Computed values

Ca₆RuO₈ (Fm3̄m, cubic)
functional: r2SCAN meta-GGA
quadrupole coupling size (Ru): 190 MHz
highest NQR line (Ru): 57.1 MHz

TiAgB (P-3m1)
functional: r2SCAN meta-GGA
field gradient Vzz (B): 0.03 ×10²¹ V/m²